First-principles data

compound & space group & theory & result \\
\hline
SrLaRh2N2 & P-4m2 & DFT-r2SCAN & N 2p electron count per atom (filled states) 4.1; occupied N 2p band centre relative to EF -4.36 eV \\
Pt5PdCa8 & I-4 & DFT-r2SCAN & Pd 4d electron count per atom (filled states) 9.8; occupied Pd 4d band centre relative to EF -2.68 eV; Pt 5d electron count per atom (filled states) 9.6; occupied Pt 5d band centre relative to EF -2.77 eV \\
Al2Si2O9H4 & Cc & r2SCAN+rVV10 & Al 3p electron count per atom (filled states) 0.7; centroid of the occupied Al 3p PDOS (E_VBM = 0) -3.75 eV; H 1s electron count per atom (filled states) 0.3; centroid of the occupied H 1s PDOS (E_VBM = 0) -5.50 eV; Si 3p electron count per atom (filled states) 0.9; centroid of the occupied Si 3p PDOS (E_VBM = 0) -5.03 eV \\
Ba2TiO4 & P21/c & DFT-r2SCAN & Ba 5p electron count per atom (filled states) 6.0; centroid of the occupied Ba 5p PDOS (E_VBM = 0) -10.38 eV; Ti 3d electron count per atom (filled states) 2.2; centroid of the occupied Ti 3d PDOS (E_VBM = 0) -1.94 eV; O 2p electron count per atom (filled states) 5.1; centroid of the occupied O 2p PDOS (E_VBM = 0) -1.32 eV \\
LaMg4Cu2 & Cmmm & DFT-r2SCAN & La 5d electron count per atom (filled states) 2.5; occupied La 5d band centre relative to EF -1.78 eV; La 4f electron count per atom (filled states) 0.1; occupied La 4f band centre relative to EF -1.43 eV; Cu 3d electron count per atom (filled states) 9.8; occupied Cu 3d band centre relative to EF -3.05 eV \\
Fe2CaSi2B & P4/mmm & DFT-r2SCAN & Fe 3d electron count per atom (filled states) 6.9; occupied Fe 3d band centre relative to EF -2.71 eV; Si 3p electron count per atom (filled states) 3.1; occupied Si 3p band centre relative to EF -3.56 eV; B 2p electron count per atom (filled states) 2.6; occupied B 2p band centre relative to EF -3.95 eV \\
CH4N5Cl & Cc & r2SCAN+rVV10 & Cl 3p electron count per atom (filled states) 5.7; centroid of the occupied Cl 3p PDOS (E_VBM = 0) -0.35 eV \\
VCu2Rb2Te4 & C222 & r2SCAN+rVV10 & Rb 4p electron count per atom (filled states) 6.0; occupied Rb 4p band centre relative to EF -12.01 eV; Cu 3d electron count per atom (filled states) 9.8; occupied Cu 3d band centre relative to EF -2.67 eV; V 3d electron count per atom (filled states) 3.9; occupied V 3d band centre relative to EF -1.94 eV \\
Tl2TiBr2Cl4 & C2/m & r2SCAN+rVV10 & Tl 6s electron count per atom (filled states) 2.0; centroid of the occupied Tl 6s PDOS (E_VBM = 0) -3.09 eV; Tl 6p electron count per atom (filled states) 0.7; Ti 3d electron count per atom (filled states) 2.4; Br 4p electron count per atom (filled states) 5.3; centroid of the occupied Br 4p PDOS (E_VBM = 0) -1.48 eV \\
SnAlPd2La & P4/nmm & DFT-r2SCAN & Al 3p electron count per atom (filled states) 2.1; occupied Al 3p band centre relative to EF -2.63 eV; Sn 5s electron count per atom (filled states) 1.4; occupied Sn 5s band centre relative to EF -7.61 eV; Sn 5p electron count per atom (filled states) 2.6; occupied Sn 5p band centre relative to EF -3.12 eV \\
Co3Y2Si & P63/mmc & DFT-r2SCAN & Y 4d electron count per atom (filled states) 2.3; occupied Y 4d band centre relative to EF -2.54 eV; Co 3d electron count per atom (filled states) 7.8; occupied Co 3d band centre relative to EF -2.48 eV; Si 3p electron count per atom (filled states) 3.3; occupied Si 3p band centre relative to EF -3.25 eV \\
Zn5Ag4Cu & P4/mmm & DFT-r2SCAN & Cu 3d electron count per atom (filled states) 9.8; occupied Cu 3d band centre relative to EF -3.42 eV; Ag 4d electron count per atom (filled states) 9.9; occupied Ag 4d band centre relative to EF -5.42 eV; Zn 3d electron count per atom (filled states) 10; occupied Zn 3d band centre relative to EF -7.83 eV \\